DFT results

[hybrid DFT (HSE06)] monoclinic GaI2 (100) surface (C2), slab thickness = 16.5 Å: E_vac − E_VBM = 6.95 eV
[AM05] SrMg2InSn (I4mm), (100) surface, 9.3 Å film (remark: doubtful: it includes the strain energy of another functional's geometry): specific surface energy = 0.86 J m-2
[DFT-PBEsol] rhombohedral Ba6RuOsN6O (R3): electronic DOS in a window of about ±0.4 eV centered on the Fermi energy = 0.529 states/eV per atom, spin polarization near E_F = 8.52 %, largest local magnetic moment (spin contribution) = 0.502 Bohr magnetons, E_mix (ref. Ba6Os2N6O and Ba6Ru2N6O, both R-3) = -2.569 meV per atom
[DFT-PBEsol] AgPd4Sn (R3): electronic DOS in a window of about ±0.4 eV centered on the Fermi energy = 0.573 states/eV per atom, Voigt–Reuss–Hill shear modulus = 49.09 GPa, E_VRH = 134.4 GPa, max. Γ phonon freq. (computed cell) = 207.4 cm⁻¹, E_mix (ref. Pd5Sn and Ag5Sn, both R32) = -1.042 meV per atom, isotropic Poisson ratio (VRH) = 0.369
[DFT-PBEsol] rhombohedral BaAgZn2 (R3m): Θ_D (elastic) = 178.8 K
[HSEsol] ScInS2, (11-20) film, ≈7-Å-thick layer with the outermost S substituted by Se, indices in the ordered crystal's lattice basis: calculated min. direct gap = 1.841 eV
[r²SCAN+SOC] tetragonal PdTl2 (I4/mcm), platinum at the palladium position (Pt_Pd), 1-in-8 replacement: substitution energy E_sub = 0.30 eV
[DFT-PBEsol] rhombohedral Nb5C4N (R-3m), selenium at the nitrogen position (Se_N), 1-in-4 replacement (remark: doubtful: two programs disagree under PBEsol): substitution energy E_sub = 3.23 eV